DFT results

* zeolitic SiO2 (IZA code LAU) under 3 bar at 250 K: PBE-D3(BJ) relative energy (quartz form = 0) 11.5 kJ/mol per T